HSE06 hybrid DFT gives MgPt4NiPd3 in Fmm2 a calculated bandgap energy of 0.0 eV.
r2SCAN meta-GGA gives substitutional S on the N site (SN) (site 2 of 3) in In4N3P in Pm (1 out of 12) an a-axis length of 6.126 Å, a cell length b of 3.738 Å, a unit-cell parameter c of 6.456 Å, an average distance from the dopant site to its 4 nearest neighbors of 2.552 Å and a relative change in mean atomic volume of 3.863 %.
HSE06 hybrid DFT gives Hf2NbC3 in P-3m1 an average DOS within approximately ±0.4 eV of the Fermi level of 0.202 states/eV per atom.
DFT (PBEsol) predicts that substitutional Ru on the Zn site (RuZn) in Cu2ZnSnS4 in I-42m (1 out of 5) has a substitution energy of 2.4 eV.
PBEsol+DMFT gives a (110)-oriented Ni8Sb surface in I4/mmm (film thickness 10.6 Å) a calculated bandgap energy of 0.0 eV.
MS2 predicts that Cu substituting for Ge (site 1 of 2) in Pt2Ge in P31m (1 in 9) has an average DOS within approximately ±0.4 eV of the Fermi level of 0.425 states/eV per atom.
DFT (PBEsol) gives a (001)-oriented AgCu3In surface in P-1 (film thickness 6.1 Å) a surface energy γ of 1.1 J m⁻².
r2SCAN meta-GGA predicts that a (001)-oriented ScPd4Au5 surface in P-1 (film thickness 12.1 Å) has a workfunction of 4.9 eV.
DFT (PBEsol) gives Co7PdMn4Ga4 in Fd-3m (pair in the far arrangement) (remark: doubtful) an average DOS within approximately ±0.4 eV of the Fermi level of 0.603 states/eV per atom.
DD-r2SCANH gives a neutral S vacancy (site 2 of 2) in Cd5S2Se3 in Cm (30-atom cell) a calculated maximum gap around the Fermi energy of 1.924 eV and a calculated HOMO-LUMO gap of 1.924 eV.
r2SCAN meta-GGA gives a (100)-oriented V8Ir surface in I4/mmm (film thickness 8.9 Å) an average distance from each atom to its closest neighbor of 2.490 Å, a distance between the top and bottom atomic planes of the slab of 7.462 Å and a minimum interatomic distance of 2.372 Å.
DFT (PBEsol) gives MoW8Ir3Pt3Al9 in P1 a mean atomic volume of 15 Å³/atom.
r2SCAN meta-GGA predicts that a (11-20)-oriented Zn4SSe3 surface in P3m1 (film thickness 7.9 Å) has a surface energy γ of 0.4 J m⁻².
DFT (PBEsol) predicts that MgTl2CoF6 in Fm-3m has an a-axis length of 8.177 Å.
WC gives a (100)-oriented NaLi2CrO4 surface in I-42m (film thickness 10.0 Å) (remark: doubtful: it includes the strain energy of another functional's geometry) a surface energy γ of 0.7 J m⁻².
r2SCAN meta-GGA predicts that MoSi2-type Cr2Al has an a-axis length of 2.929 Å and a unit-cell parameter c of 8.636 Å. When it is measured, a = 3.004, c = 8.648 Å (tetragonal).
r2SCAN+D4 predicts that a (11-20)-oriented Ac2S2Te surface in P-3m1 (film thickness 4.8 Å) has a surface energy γ of 0.7 J m⁻².
r2SCAN-L predicts that Ca substituting for Sr in Sr4SbAs in P4/mmm (1 in 16) (remark: doubtful: it includes the strain energy of another functional's geometry) has a substitution energy of 0.1 eV.
r2SCAN meta-GGA predicts that a (110)-oriented Y3Co2Zn surface in P4/mmm (film thickness 7.1 Å) has an average DOS within approximately ±0.2 eV of the Fermi level of 0.805 states/eV per atom, a spin polarization around the Fermi energy of -6.73 % and a largest local magnetic moment (spin contribution) of 1.391 Bohr magnetons.
HSE06 hybrid DFT predicts that Y2PTe in R3m has a formation energy from the elements of -1.8 eV atom⁻¹.
MACE-MPA-0 (machine-learned potential) gives Nb2Co2SiGe in P-4m2 a Hill-averaged shear modulus G_H of 81.56 GPa, a Young's modulus E in the Hill approximation of 215.0 GPa, a NbCoGe–NbCoSi mixing energy (F-43m endmembers as reference) of 3.833 meV per atom, a polycrystalline Poisson's ratio ν (Hill average) of 0.318, a v_L (polycrystal) of 6.507 km s⁻¹ and a transverse elastic wave velocity in the polycrystal of 3.362 km s⁻¹.
r2SCAN meta-GGA gives AgSbSe in Pnma a calculated bandgap energy of 0.2 eV.
HSE06 hybrid DFT gives Y2Sn3Si in C2221 a mean atomic volume of 26 Å³/atom.
DFT (PBEsol) predicts that Pd3Se in Cmcm has a mean atomic volume of 16 Å³/atom.